At the r2SCAN+DMFT at 600 K with a fixed double counting, paramagnetic, with an assumed rate for phonons level, VRuO4 [Pc] (double counting: fixed, bands: r2scan, kelvin: 600) (remark: with mostly assumed scattering) shows a DMFT-calculated dc resistivity in the PM phase at 600 K of 287 micro-ohm cm.
According to r²SCAN, kyanite (Al2SiO5) [P-1] has a clamped-ion permittivity ε_∞ computed with the r2SCAN functional of 2.92.
According to r²SCAN, Cs4Mg3Br4Cl6 [Cmce] has a ΔE_f of -2.13 eV/atom.
At the r2SCAN+rVV10 level, BiCuSr2 [Fm-3m] shows a shear elastic modulus of 22 GPa and an elastic modulus (E) of 54 GPa.